DFT results

compound, system, functional, remark, result
"thermal ALD of TiSi2 on Si-terminated C54-TiSi2(111) from TiI4, then SiHCl3, then H2", "doses: 10 Pa for 2 s then 100 Pa for 10 s then 100 Pa for 10 s, with 5 s purges", a mean-field microkinetic model on rev-vdW-DF2 (worse than guessing on published processes), "this model missed its lab check; saturation is unsure, as dense layers rebuild the surface; no growth of TiSi2, with solid TiCl3 favoured; that may be false, as this functional puts deposition too far uphill; the amount may depend on the film's assumed reach", net Si gain per ALD cycle at a substrate temperature of 100 °C 0.00 atoms/nm²; net Ti gain per ALD cycle at a substrate temperature of 100 °C 0.00 atoms/nm²
"thermal ABC-type ALD of WSi2 (A = W(CO)6, B = SiCl4, C = H2) on Si-terminated tetragonal WSi2(112)", "doses: 10 Pa for 2 s then 100 Pa for 10 s then 100 Pa for 10 s, with 5 s purges", a mean-field microkinetic model on rev-vdW-DF2 (worse than guessing on published processes), "this model missed its lab check; growth from the precursor alone may be false; the model has no sink for the precursor's carbon, so any that stays limits growth; no growth of WSi2, with solid C favoured; that may be false, as this functional puts deposition too far uphill", net Si gain per ALD cycle at a substrate temperature of 100 °C 0.00 atoms/nm²; net W gain per ALD cycle at a substrate temperature of 100 °C 0.00 atoms/nm²